| Compound | Symmetry | Functional | Result |
|---|---|---|---|
| GdKSiTe₄ | P2₁ | r2SCAN+rVV10 | electric field gradient V_zz at K 0.75 ×10²¹ V/m²; K quadrupolar asymmetry parameter η_Q 0.29; magnitude of the K quadrupole coupling constant 1.09 MHz; highest K NQR frequency 0.554 MHz; electric field gradient V_zz at Gd -6.02 ×10²¹ V/m²; Gd quadrupolar asymmetry parameter η_Q 0.40 |
| Hf-Nb-Ag compound Hf₂NbAg | P4/mmm | DFT-r2SCAN | bare conduction-electron plasma energy E_p 4.99 eV; lowest unscreened intraband plasma energy over electric-field directions 4.23 eV; lowest plasmon energy ħω_pl 13.37 eV; plasmonic figure of merit −ε′/ε″ at 633 nm 0.23; solar energy absorption of an opaque layer 39 %; daylight transmittance of a 10 nm film 29 % |
| Y₇SbSe₅ | Cmcm | r2SCAN+rVV10 | Y-4d N(E_F) per eV per Y atom 0.73; Sb-5s N(E_F) per eV per Sb atom 0.008; Sb-5p N(E_F) per eV per Sb atom 0.058; Se-4p N(E_F) per eV per Se atom 0.059 |
| Rb4U3NpO12 | Im-3m | r2SCAN+U | formation energy per atom -3.09 eV/atom |